DFT results

r2SCAN gives ScZnGaGe (Pmmm, no. 47) a quadrupole coupling size (Zn) of 6.40 MHz, a highest NQR line (Zn) of 1.71 MHz, a field gradient Vzz (Ga) of 5.77 ×10²¹ V/m², a field gradient's asymmetry (Ga) of 1, a quadrupole coupling size (Ga) of 23.8 MHz and a highest NQR line (Ga) of 13.8 MHz.